First-principles data

gas-phase dissociation WEtCl5 → WEtCl4 + Cl by ωB97M-V//ωB97X-D3(BJ) (remark: not checked against measurements) => bond dissociation energy D_0 1.76 eV